Calculated properties

Ta-Co compound Ta2Co (I4/mcm), +3% strain applied along the [110] axis
functional: HSE06 hybrid DFT
remark: doubtful: the average over energy may be far from the value at the Fermi level itself, and can even change the other way
density of electronic states g(E) within roughly 0.2 eV on either side of the Fermi level: 0.581 states/eV per atom